HSE06 + SOC run on C3H4LiN7O [P-1, No. 2], CB electrons finished: Seebeck coefficient at 600 K (doping 1e+18 per cm³) = -650 μV/K, Seebeck coefficient at 600 K (doping 1e+19 per cm³) = -452 μV/K, Seebeck coefficient at 600 K (doping 1e+20 per cm³) = -256 μV/K, Seebeck coefficient at 600 K (doping 1e+21 per cm³) = -73 μV/K
HSE06 + SOC run on C6H12Li2O12S2 [P-1], holes (remark: The holes are so heavy that they may hop rather than move in bands, which the calculation assumes) finished: Seebeck coefficient at 600 K (doping 1e+18 per cm³) = 760 μV/K, Seebeck coefficient at 600 K (doping 1e+19 per cm³) = 561 μV/K, Seebeck coefficient at 600 K (doping 1e+20 per cm³) = 362 μV/K, Seebeck coefficient at 600 K (doping 1e+21 per cm³) = 151 μV/K